We ran harmonic transition-state theory on r2SCAN+rVV10//rev-vdW-DF2 on H transfer to the surface, SiH₃OC(CH₃)(CHC(CH₃)(O))* → SiH₂OC(CH₃)(CHC(CH₃)(O))* + H*, on Ir(100) (remark: the same calculation in rev-vdW-DF2 missed its lab check on barriers; it probably has a faster way to split; the saddle is mainly another motion than the bond's breaking) and found that its log10 of the backward rate constant in site⁻¹ s⁻¹ at 300 °C and unit coverages is -8.1 and its log10 of the fraction of gas-phase collisions with the surface that lead to reaction at 300 °C is 0.0.
When AlH(CH₃)₂* ⟶ AlH(CH₃)* + CH₃* on Al/Ni-terminated NiAl(110) with a prior CH₃ areal density of 7.5 per nm² (0.94 nm² cell) is calculated with harmonic transition-state theory on rev-vdW-DF2 (remark: this method missed its lab check on clean surfaces' barriers; the layer rearranges into a lower form than its reference; the barrier may be far too high, as the path may not begin at the reactant's lowest pose; counts from the reactant's rearranged layer; the top may be too high, as its layer is in a higher form than the reactant's), the log10 of the backward rate constant in site⁻¹ s⁻¹ at 300 °C and unit coverages is 3.2.
When the reaction Ni(CH3CH(CH3)NCHCHNC(CH3)CH3)(iPr-dad)* → Ni(iPr-dad)* + CH3CH(CH3)NCHCHNC(CH3)CH3* on Al-terminated Ni2Al3(10-11) (iPr-dad: 1,4-diisopropyl-1,4-diazabutadiene) is calculated with harmonic transition-state theory on RPBE//rev-vdW-DF2 (remark: no saddle, as the path falls straight to the products; a reactant or product has no intact minimum), the log10 of the backward rate constant in site⁻¹ s⁻¹ at 300 °C and unit coverages is -1.2.
When the bond scission step Si₃H₈* → SiH₃SiH₂SiH₂* + H* on the Co/Si-terminated (100) facet of CoSi at an initial coverage of 8.5 Cl* per nm² (1.17 nm² cell) is calculated with harmonic transition-state theory on optB88-vdW//rev-vdW-DF2 (remark: the same calculation in rev-vdW-DF2 missed its lab check on clean surfaces' barriers; the surface itself rearranges; the layer rearranges into a higher form than its reference, and a lower one may exist), the log10 of the backward rate constant in site⁻¹ s⁻¹ at 300 °C and unit coverages is 11.0 and the log10(sr) at 300 °C, with sr the reactive sticking coefficient without blocking by the layer is -10.9.
When Co(CH₂CCH₂)(CO)₂* → Co(CH₂CCH₂)(CO)* + CO* on Co(0001) is calculated with harmonic transition-state theory on r2SCAN+rVV10//rev-vdW-DF2 (remark: the same calculation in rev-vdW-DF2 missed its lab check on barriers; the saddle has no imaginary mode on a rigid slab; an earlier saddle may be higher), the log10 of the backward rate constant in site⁻¹ s⁻¹ at 300 °C and unit coverages is 9.7.
When the reaction Ni(Cp)* → Ni(cyclo[CCHCHCHCH])* + H* on Ni(111) is calculated with harmonic transition-state theory on rev-vdW-DF2 (remark: this method missed its lab check on barriers; an adsorbate's ring lies on the surface, and has nearly left its metal; the barrier may be too low, as DFT didn't follow the whole path), the log10 of the backward rate constant in site⁻¹ s⁻¹ at 300 °C and unit coverages is 8.3.
We ran harmonic transition-state theory on RPBE//rev-vdW-DF2 on the reaction Mo(PF3)6* → Mo(PF3)5* + PF3* on Si-terminated Mo5Si3(110) and found that its log10 of the backward rate constant in site⁻¹ s⁻¹ at 300 °C and unit coverages is 4.5 and its log10 of the fraction of gas-phase collisions with the surface that lead to reaction at 300 °C is -21.0.
When the reaction Ti(cyclo[CCHCHCHCHCH])(C6H6)* → Ti(C6H6)* + cyclo[CCHCHCHCHCH]* on Si-terminated TiSi(210) (axes b < c < a) is calculated with harmonic transition-state theory on RPBE//rev-vdW-DF2 (remark: the saddle has no imaginary mode on a rigid slab), the log10 of the backward rate constant in site⁻¹ s⁻¹ at 300 °C and unit coverages is 4.7.
When the reaction SiH2Cl2* → SiHCl2* + H* on Si-terminated CoSi2(111) precovered with 5.4 Co per nm² (1.12 nm² cell) is calculated with harmonic transition-state theory on rev-vdW-DF2 (remark: this method missed its lab check on clean surfaces' barriers), the log10 of the backward rate constant in site⁻¹ s⁻¹ at 300 °C and unit coverages is 12.1 and the log10 of the fraction of gas-phase collisions with the surface that lead to reaction at 300 °C is 0.0.
We ran harmonic transition-state theory on rev-vdW-DF2 on SiH₂Cl₂* → SiHCl₂* + H* on Si-terminated PtSi(011) (b < a < c) with 15.8 Si nm⁻² preadsorbed (1.58 nm² cell) (remark: this method missed its lab check on clean surfaces' barriers; the surface itself rearranges; the layer rearranges into a higher form than its reference, and a lower one may exist; the layer rearranges into a lower form than its reference; an adsorbed state may be short-lived; the search may have missed a lower arrangement of the layer) and found that its log10 of the backward rate constant in site⁻¹ s⁻¹ at 300 °C and unit coverages is -2.8.
We ran harmonic transition-state theory on r2SCAN+rVV10//rev-vdW-DF2 on SiBr₃I* → SiBr₃* + I* on the Si/Ti-terminated C54-TiSi₂(131) surface (lattice parameters a < b < c) (remark: the same calculation in rev-vdW-DF2 missed its lab check on barriers; it probably has a faster way to split; no saddle, as the path falls straight to the products) and found that its log10 of the backward rate constant in site⁻¹ s⁻¹ at 300 °C and unit coverages is -0.3 and its log10 of the fraction of gas-phase collisions with the surface that lead to reaction at 300 °C is 0.0.
We ran harmonic transition-state theory on RPBE//rev-vdW-DF2 on the reaction MoCp2Cl2* + Zn* → MoCp2Cl* + ZnCl* on Mo(110) (remark: an adsorbate's ring lies on the surface, and has nearly left its metal; the barrier may be far too high, as the path may not begin at the reactant's lowest pose; DFT didn't follow the whole path) and found that its log10 of the backward rate constant in site⁻¹ s⁻¹ at 300 °C and unit coverages is -16.2.
We ran harmonic transition-state theory on optB88-vdW//rev-vdW-DF2 on chlorine loss from adsorbed SiCl₃ (SiCl₃* → SiCl₂* + Cl*) on the Mo/Si-terminated (110) slab of tetragonal MoSi₂ (remark: the same calculation in rev-vdW-DF2 missed its lab check on barriers) and found that its log10 of the backward rate constant in site⁻¹ s⁻¹ at 300 °C and unit coverages is 10.9.
When the reaction Si2H6* → 2 SiH3* on Ni-terminated δ-Ni2Si(100) (axes b < a < c) precovered with 5.7 CO per nm² (1.05 nm² cell) is calculated with harmonic transition-state theory on optB88-vdW//rev-vdW-DF2 (remark: the same calculation in rev-vdW-DF2 missed its lab check on clean surfaces' barriers; the layer rearranges into a higher form than its reference, and a lower one may exist), the log10 of the backward rate constant in site⁻¹ s⁻¹ at 300 °C and unit coverages is 2.3 and the log10(sr) at 300 °C, with sr the reactive sticking coefficient without blocking by the layer is 0.0.
We ran harmonic transition-state theory on r2SCAN+rVV10//rev-vdW-DF2 on the reaction Al(CH3)* → Al* + CH3* on Al-terminated Al3Ti(110) precovered with 10.7 C per nm² (1.4 nm² cell) (remark: the same calculation in rev-vdW-DF2 missed its lab check on clean surfaces' barriers; the surface itself rearranges; the layer rearranges into a lower form than its reference; the layer has a lower arrangement that the search missed; the saddle has no imaginary mode on a rigid slab; may include a further rebuilding of the surface) and found that its log10 of the backward rate constant in site⁻¹ s⁻¹ at 300 °C and unit coverages is 4.7.
We ran harmonic transition-state theory on RPBE//rev-vdW-DF2 on TaI₂* → TaI* + I* on C-precovered, Al-terminated Al₃Ta(110) (9.3 C/nm²) (1.4 nm² cell) (remark: the surface itself rearranges; the layer rearranges into a lower form than its reference; the layer has a lower arrangement that the search missed; counts from the reactant's rearranged layer; the top may be too high, as its layer is in a higher form than the reactant's; the search may have missed a lower arrangement of the layer; may include a further rebuilding of the surface) and found that its log10 of the backward rate constant in site⁻¹ s⁻¹ at 300 °C and unit coverages is 4.9.
We ran harmonic transition-state theory on RPBE//rev-vdW-DF2 on the reaction SiI3CH3* → CH3* + SiI3* on Si-terminated ZrSi2(021) (axes c < a < b) (remark: the path may rise further; only an estimate, as no saddle converged; further bonds break past the saddle) and found that its log10 of the backward rate constant in site⁻¹ s⁻¹ at 300 °C and unit coverages is 3.1 and its log10 of the fraction of gas-phase collisions with the surface that lead to reaction at 300 °C is -11.4.
We ran harmonic transition-state theory on rev-vdW-DF2 on SiH₂I₂* → SiH₂I* + I* on Ni-precovered Ni/Si-terminated NiSi(111) (7.8 Ni/nm²) (1.16 nm² cell) (remark: this method missed its lab check on clean surfaces' barriers; a bond is so stretched that an adsorbate may be little more than its pieces; the path may rise further; only an estimate, as no saddle converged; further bonds break past the saddle) and found that its log10 of the backward rate constant in site⁻¹ s⁻¹ at 300 °C and unit coverages is 8.8.
We ran harmonic transition-state theory on rev-vdW-DF2 on the reaction WF₆* + H* → WF₅* + HF* on the W(110) surface (remark: this method missed its lab check on barriers; only an estimate, as no saddle converged; further bonds break past the saddle) and found that its log10 of the backward rate constant in site⁻¹ s⁻¹ at 300 °C and unit coverages is 2.8.
We ran harmonic transition-state theory on r2SCAN+rVV10//rev-vdW-DF2 on the reaction CHCHCHCHC* → CCHCHCHC* + H* on Al/Ru-terminated RuAl(110) (remark: the same calculation in rev-vdW-DF2 missed its lab check on barriers; the slab's lower magnetic state isn't used) and found that its log10 of the backward rate constant in site⁻¹ s⁻¹ at 300 °C and unit coverages is 6.3.
We ran harmonic transition-state theory on r2SCAN+rVV10//rev-vdW-DF2 on the reaction Ta((CH3)3CN)(N(CH3)2)2(NH3)* → Ta((CH3)3CN)(N(CH3)2)2(NH2)* + H* on N-terminated ε-TaN(10-11) (remark: the same calculation in rev-vdW-DF2 missed its lab check on barriers) and found that its log10 of the backward rate constant in site⁻¹ s⁻¹ at 300 °C and unit coverages is -7.4.
When the reaction Ti(CH3)2Cp2* → Ti(cyclo[CCHCHCHCH])(CH3)2(Cp)* + H* on Si/Ti-terminated Ti5Si3(0001) is calculated with harmonic transition-state theory on RPBE//rev-vdW-DF2 (remark: the program warned about an electronic state; an adsorbate's ring lies on the surface, and has nearly left its metal; the barrier may be too low, as DFT didn't follow the whole path), the log10 of the backward rate constant in site⁻¹ s⁻¹ at 300 °C and unit coverages is -0.6.
When the reaction Ru(EtCp)(dmpd)* → Ru(CH3C(CH)CHC(CH2)CH3)(EtCp)* + H* on Ru(10-15) (dmpd: 2,4-dimethylpentadienyl) is calculated with harmonic transition-state theory on rev-vdW-DF2 (remark: this method missed its lab check on barriers; an adsorbate's ring lies on the surface, and has nearly left its metal), the log10 of the backward rate constant in site⁻¹ s⁻¹ at 300 °C and unit coverages is -3.5.
We ran harmonic transition-state theory on RPBE//rev-vdW-DF2 on the splitting of adsorbed H₂ into 2 adsorbed hydrogen atoms on the silicon-terminated (112) face of tetragonal WSi₂ already carrying 9.6 hydrogen atoms per square nanometer (1.24 nm² cell) (remark: the layer rearranges into a higher form than its reference, and a lower one may exist) and found that its log10 of the backward rate constant in site⁻¹ s⁻¹ at 300 °C and unit coverages is 2.8.
We ran harmonic transition-state theory on r2SCAN+rVV10//rev-vdW-DF2 on the splitting of Si₂H₆* into 2 SiH₃* on the silicon-terminated (210) plane of HfSi (b the shortest axis, a the longest) (remark: the same calculation in rev-vdW-DF2 missed its lab check on barriers) and found that its log10 of the backward rate constant in site⁻¹ s⁻¹ at 300 °C and unit coverages is 6.2 and its log10 of the fraction of gas-phase collisions with the surface that lead to reaction at 300 °C is 0.0.
We ran harmonic transition-state theory on optB88-vdW//rev-vdW-DF2 on the reaction Si3H8* → SiH3SiHSiH3* + H* on Si-terminated NbSi2(10-12) precovered with 5.2 I per nm² (1.53 nm² cell) (remark: the same calculation in rev-vdW-DF2 missed its lab check on clean surfaces' barriers; the surface itself rearranges; the layer rearranges into a higher form than its reference, and a lower one may exist) and found that its log10 of the backward rate constant in site⁻¹ s⁻¹ at 300 °C and unit coverages is 5.2.
We ran harmonic transition-state theory on optB88-vdW//rev-vdW-DF2 on the reaction RhCl(CO)₂* + H* → Rh(CO)₂* + HCl* on the Rh(111) surface (remark: the same calculation in rev-vdW-DF2 missed its lab check on barriers; a ligand is bound by another atom than usual; no saddle, and the path may rise further) and found that its log10 of the backward rate constant in site⁻¹ s⁻¹ at 300 °C and unit coverages is 11.4.
We ran harmonic transition-state theory on RPBE//rev-vdW-DF2 on the cleavage of HCO* into CO* and H* on the Al/Cu-terminated (101) surface of θ-phase CuAl₂ and found that its log10 of the backward rate constant in site⁻¹ s⁻¹ at 300 °C and unit coverages is 10.1.
We ran harmonic transition-state theory on r2SCAN+rVV10//rev-vdW-DF2 on the reaction IrCp(CO)2* → Ir(cyclo[CCHCHCHCH])(CO)2* + H* on Al/Ir-terminated IrAl(110) (remark: the same calculation in rev-vdW-DF2 missed its lab check on barriers; an adsorbate's ring lies on the surface, and has nearly left its metal) and found that its log10 of the backward rate constant in site⁻¹ s⁻¹ at 300 °C and unit coverages is 3.9.
We ran harmonic transition-state theory on RPBE//rev-vdW-DF2 on the reaction Pt(MeCp)* + O* → Pt(cyclo[C(CH2)CHCHCHCH])* + OH* on Pt(111) (remark: an adsorbate's ring lies on the surface, and has nearly left its metal; the barrier may be too low, as DFT didn't follow the whole path) and found that its log10 of the backward rate constant in site⁻¹ s⁻¹ at 300 °C and unit coverages is 10.4.
When the surface reaction Mo(NH₃)I₃(ads) → Mo(NH₂)I₃(ads) + H(ads) on the Mo/N-terminated (001) plane of β-Mo₂N is calculated with harmonic transition-state theory on RPBE//rev-vdW-DF2 (remark: the program warned about an electronic state; close to its periodic image, so may depend on the cell's size; only an estimate, as no saddle converged), the log10 of the backward rate constant in site⁻¹ s⁻¹ at 300 °C and unit coverages is -1.0.
We ran harmonic transition-state theory on r2SCAN+rVV10//rev-vdW-DF2 on the step SiH₄* + Cl* → SiH₃* + HCl* on Si-terminated NiSi₂(111) at a pre-existing Cl coverage of 9.5 per nm² (1.15 nm² cell) (remark: the same calculation in rev-vdW-DF2 missed its lab check on clean surfaces' barriers; the surface itself rearranges; the layer rearranges into a higher form than its reference, and a lower one may exist; the barrier may be too high, as the path starts above the reactants' lowest state) and found that its log10 of the backward rate constant in site⁻¹ s⁻¹ at 300 °C and unit coverages is -10.0.